Calculated properties

Task: estimate the PET-OMat-S+D3(BJ) (machine-learned potential) result for LiNaPb2Br6 (R3).
Answer: bulk modulus 21 GPa

Task: estimate the rVV10 result for CaS2O6 (R3).
Answer: bulk modulus 13 GPa

Q: What does DFT-PBEsol give for NaZn2GaO4 (I-42m)?
A: The bulk modulus is 114 GPa.

Task: estimate the DFT-PBEsol result for Ba6PtNi (P-31c).
Answer: bulk modulus 15 GPa

Q: What does EAM (force field) give for Zr5Ta3Co2Ni2 (Cm)?
A: The bulk modulus is 151 GPa.

Q: What does GFN1-xTB (tight binding) give for SnSi6C7 (R3)?
A: The bulk modulus is 196 GPa.

Q: What does DFT-PBEsol give for CrRu2Zn (P4/mmm)?
A: The bulk modulus is 246 GPa.

Q: What does DFT-r2SCAN give for NbIr2Cu (I4/mmm)?
A: The bulk modulus is 274 GPa.